* gaseous Mn(O2CH)2⁻, septet, anion of: bis(formato)manganese: B2GP-PLYP-D3(BJ)//ωB97X-D3(BJ) (remark: a ground state's spin is unsure) electronic energy of the quintet relative to the septet 0.19 eV
* gaseous RhI2: r2SCAN-D4//PBE0-D3(BJ) (remark: a ground state's spin is unsure) energy of the doublet relative to the quartet 20.5 kJ/mol
* reaction Rh(CH2CHCH2)(CO)2(g) + 1/2 CH3OH(g) → Rh(s) + CH3CHCH2(g) + 1/2 HCHO(g) + 2 CO(g): ωB97M(2) with measured sublimation enthalpies (remark: the same calculation in ωB97M-V missed its lab check) reaction enthalpy at 298 K 0.67 eV
* amorphous InGaZnO4, O atom (bonded to 2 In and 1 Zn; to 2 In and 2 Zn without the defect; 2.66 Å from the defect) at an O vacancy (charge +2; the missing O was bonded to 3 In and 1 Ga; nearest metals In at 2.2 Å, Ga at 2.4 Å, In at 2.4 Å, In at 2.6 Å and Ga at 3.4 Å): r²SCAN (remark: not checked against measurements; a learned potential made the glass; without the cell's charged background, about 0.2 eV higher per unit of positive charge; with the core hole its sign may differ) initial-state O 1s binding-energy shift (relative to its element's mean in the defect-free film) -0.36 eV, initial-state O 1s binding-energy shift (relative to the same atom without the defect) 0.20 eV
* gaseous Hf(OEt)4, name: tetraethoxohafnium: B2GP-PLYP-D3(BJ)//ωB97X-D3(BJ) (remark: not checked against measurements) vertical ionization energy 9.33 eV, adiabatic ionization energy 8.89 eV
* interstitial H near the interface of HfO<sub>2</sub>/SiO<sub>2</sub> on Si(110), 2.7 Å into the amorphous SiO2 from interface 4, the lower (110) face of Si against SiO2, bonded to 1 O at charge +1, bonded to 1 H at charge -1: HSE (remark: one site in one model; its depth differs with its charge) net spin moment (charge state +1) 0.00 μB, length of the H atom's shortest bond, to O (charge state +1) 0.971 Å, intrinsic atomic orbital (IAO) charge of the H atom (charge state +1) 0.43 e
* gas-phase ion-pair formation e⁻ + SiF2(SMe) → SiF2⁺ + SMe⁻ + e⁻: B2GP-PLYP-D3(BJ)//ωB97X-D3(BJ) (remark: not checked against measurements) thermochemical threshold energy at 0 K 10.57 eV
* zinc-blende InP, germanium at the phosphorus position, lowest-energy configuration for each charge state: r²SCAN relaxation volume (charge 0) 6.9 Å³, slope of the formation energy with tensile biaxial strain in the (001) plane (charge 0) -27 meV/%, slope of the formation energy with tensile strain under uniaxial stress along [110] (charge 0, minimum over orientations) -31 meV/%, slope of the formation energy with tensile strain under uniaxial stress along [110] (charge 0, maximum over orientations) 5 meV/%
* Si(OH)F<sub>2</sub>-OSiH<sub>3</sub> + NH<sub>4</sub>⁺/F⁻ (aqueous Si–O cleavage, SiO<sub>2</sub> cluster model), extra explicit H2O: 3, etchant: 1 mol/L, preassociated, mechanism: associative: ωB97M-V/SMD//B3LYP-D4 (remark: this method missed its lab check; the change with temperature is unreliable) Gibbs energy barrier at 80 °C (largest rise from the reactants or any minimum reached first) 62.4 kJ/mol, log10 of the Eyring rate per bond in s⁻¹ (80 °C, 1 mol/L of preassociated etchant) 3.6
* Σ29 (520)[001] symmetric tilt grain boundary in fcc Au: PBEsol + Landauer transport (remark: the same calculation in r2SCAN missed its lab check) specific resistance 0.280 fΩ m², mean electron reflection probability 20.0 %, Landauer conductance per area 0.7139 ×10¹⁵ S/m²
* Al(Me-amd)(C<sub>2</sub>H<sub>5</sub>)<sub>2</sub> adsorbed on Al/Ir-terminated IrAl(110), Me-amd: N,N'-dimethylacetamidinate: detailed balance with unit sticking on rev-vdW-DF2 (remark: this method missed its lab check on binding energies) log10 of the desorption rate constant in s⁻¹ (200 °C) 0.2, log10 of the desorption rate constant in s⁻¹ (300 °C) 4.0, log10 of the desorption rate constant in s⁻¹ (400 °C) 6.6
* As substituting for Si at the Σ11 (113)[1-10] symmetric tilt grain boundary in fluorite NiSi2, one solute atom per 0.72 nm²: GGA-PBEsol (remark: not checked against measurements) Rice-Wang change in the work of separation per solute atom (negative if embrittling) (solute left where the cleavage finds it) -0.85 eV
* D022 Al<sub>3</sub>Ta [I4/mmm], D0_22 structure, orientation-averaged, single crystal, diffuse surface scattering (p = 0): r2SCAN+SOC + a Boltzmann size-effect model (remark: not checked against measurements; its bulk resistivity comes from a calculation that missed its lab check) thin-film resistivity at 295 K (5 nm thick) 110 μΩ cm, thin-film resistivity at 295 K (10 nm thick) 76.1 μΩ cm, thin-film resistivity at 295 K (20 nm thick) 56.4 μΩ cm, thin-film resistivity at 295 K (50 nm thick) 42.8 μΩ cm
* diamond cubic Si [Fd-3m], fluorine interstitial next to substitutional antimony, charge 0, C3v symmetry, local vibrational mode: the only one, mainly a stretch of Si-F: PBEsol at r2SCAN's lattice harmonic wavenumber (64-site cell, one k-point) 511 cm-1
* Hf<sub>0.5</sub>Zr<sub>0.5</sub>O<sub>2</sub> (polar orthorhombic Pca2₁) doped with Cd on 3.12% of the cation sublattice and charge-balanced by vacancies on 1.56% of O sites, stress-free, Zr<sub>16</sub>Hf<sub>15</sub>CdO<sub>63</sub> SQS supercell, one configuration: r2SCAN+rVV10 mean static permittivity (at fixed strain) 22.9, static permittivity along the long axis a (at fixed strain) 20.1, static permittivity along b (at fixed strain) 24.2, static permittivity along the polar axis c (at fixed strain) 24.4
* formation of SiH<sub>2</sub>* and hfac* from SiH<sub>2</sub>OC(CF<sub>3</sub>)(CHC(CF<sub>3</sub>)(O))* on the (211) facet of Ir, hfac: hexafluoroacetylacetonate: r2SCAN+rVV10//rev-vdW-DF2 (remark: the same calculation in rev-vdW-DF2 missed its lab check; a pose with a barely broken bond is lower) activation barrier from the adsorbed reactant 1.21 eV
* baddeleyite-type HfO<sub>2</sub>, selenium at the oxygen position, 4e Wyckoff site with mixed coordination by hafnium (3) and oxygen (1), ⟨d⟩ = 2.19 Å over all neighbours: HSE distance from the Se atom to its nearest neighbour, Hf (charge 0) 2.45 Å, displacement of the Se atom from the lattice site (charge 0) 0.86 Å, distance from the Se atom to its nearest neighbour, Hf (charge -2) 2.42 Å, displacement of the Se atom from the lattice site (charge -2) 1.21 Å
* a-In–Ga–Zn–O with cation ratio In:Ga:Zn = 3:2:1, O atom (bonded to 2 In and 2 Ga; 2.43 Å from the defect) at interstitial H (charge -1; as H on metal; nearest metals In at 1.9 Å, In at 1.9 Å, Zn at 2.7 Å, In at 3.2 Å and In at 3.3 Å): r²SCAN (remark: not checked against measurements; a learned potential made the glass; usually not the lowest form at this charge; without the cell's charged background, about 0.2 eV higher per unit of positive charge; with the core hole its sign may differ) initial-state O 1s binding-energy shift (relative to its element's mean in the defect-free film) -0.19 eV, initial-state O 1s binding-energy shift (relative to the same atom without the defect) -0.38 eV
* metathesis reaction CuI + AlCl₃ → CuCl + AlCl₂I in the gas phase: r2SCAN-D4//ωB97X-D3(BJ) (remark: not checked against measurements) reaction enthalpy at 298 K 55.1 kJ/mol
* CuAu-I ordered InGaAs<sub>2</sub>, Si<sub>i</sub> diffusion, an ordered alloy, path: the lowest for long-range travel within one plane, charge +2: GGA-PBEsol (remark: a rival form or path lies close; not checked against measurements) migration volume (positive if pressure raises the barrier) 4.8 Å³, slope of the migration barrier with tensile biaxial strain in the (001) plane -85 meV/%, slope of the migration barrier with tensile strain under uniaxial stress along [100] of the tetragonal cell (minimum over orientations) -89 meV/%, slope of the migration barrier with tensile strain under uniaxial stress along [100] of the tetragonal cell (maximum over orientations) 12 meV/%
* clean GaN(0001)-(2×2) with Ga adatoms, neutral Be atom on Ga's site, lateral cell area of 1.05 nm²: HSE06-D3(BJ)//r2SCAN+rVV10 (remark: r2SCAN+rVV10 missed its lab check; includes a rearrangement of the surface; the polar slab has an unscreened field) segregation energy from the fifth atomic layer to the top atomic layer (a site that bears an adatom) (negative if favourable) -0.86 eV
* SiCl<sub>4</sub> on the unhydroxylated, clean rutile SnO<sub>2</sub>(110) slab, adsorbed as the whole molecule, 0.78 per square nanometre: r2SCAN+rVV10 (remark: at best metastable, as a reacted form is lower in r2SCAN+rVV10) shortest bond from adsorbate Cl to surface Sn 2.91 Å, largest change in Si-Cl bond length on adsorption -0.035 Å
* MoF<sub>2</sub> adsorbed on O-precovered Mo(110) with 6.2 O atoms per nm², lateral cell area: 1.12 nm²: rev-vdW-DF2 (remark: the layer rearranges into a higher form than its reference, and a lower one may exist) net Bader charge on the adsorbate -0.67 e, work function change on adsorption -0.08 eV, highest harmonic wavenumber of the adsorbate 498 cm-1
* H<sub>2</sub> adsorbed at the (011) face of IrSi with Si termination (axis convention b < a < c): detailed balance with unit sticking on rev-vdW-DF2 (remark: this method missed its lab check on binding energies) log10 of the desorption rate constant in s⁻¹ (200 °C) 11.8, log10 of the desorption rate constant in s⁻¹ (300 °C) 11.7, log10 of the desorption rate constant in s⁻¹ (400 °C) 11.6